Computed values

According to r²SCAN, an O atom (bonded to 1 In and 2 Ga at 1.83 to 2.14 Å) in amorphous InGaZnO4 of low density (4.75 g/cm³) (defect-free, quenched sample 4) (remark: such values missed their lab check; a learned potential made the glass) has a quadrupole coupling C_Q of ¹⁷O of 4.84 MHz and a field-gradient asymmetry η of 0.33.